Computed values

| Formula | Case | Theory | Remark | Mean length of the stretching bonds [Å] |
|---|---|---|---|---|
| α-cristobalite SiO2(101) with 4.9 single silanols per nm² | band of the symmetric Hf-O stretch of O bonded to C and Hf (one mode per cell) at the reacting site after the step O-Hf(OMe)3* → O-HfH(OMe)2* + H2C=O (earlier: Hf(OMe)4 monomer binds at O-H and loses OMe as MeOH), 1.6 nm² cell | rev-vdW-DF2 | the product may have lower forms | 1.984 |